According to PBE, the (112̄0) surface of 2H delafossite CuAlO₂ (7.2 Å slab) has a conduction band minimum below the vacuum level of 3.24 eV.
At the r²SCAN level, RuCuAl₄ (P4/nmm) shows a D(E) averaged from about 0.4 eV below to about 0.4 eV above EF of 0.400 states/eV per atom.
At the PBE0@PBE level, SiGe₅N₈ (Pm) shows a calculated largest eigenvalue gap in the neighborhood of the Fermi level of 4.798 eV and a calculated ε(lowest unoccupied) − ε(highest occupied) of 4.798 eV.
According to optB88-vdW, a (111) film of La3In (about 9 Å thick, with Al for the outermost In) has an electron work function of 3.28 eV.
According to PET-MAD-S 1.6 (machine-learned potential), Sn2SiGe3 (P3m1) has a lowest zone-centre optic mode frequency (negative when imaginary) of 47.21 cm-1.
According to rSCAN, K₂PdBrCl₃ (Amm2) (remark: doubtful: it includes the strain energy of another functional's geometry) has a formation energy referenced to the P4/mmm phases of K₂PdBr₄ and K₂PdCl₄ of 0.873 meV per atom.
According to SevenNet-0+D3(BJ) (machine-learned potential), a two-dimensional crystal of 4H-CdI₂ (P6₃mc) (1 layer thick) has an energy of cleavage of 0.21 J m-2.
At the MACE-MPA-0 (machine-learned potential) level, LaOH (P4/nmm) shows a ΔHf of -2.37 eV per atom.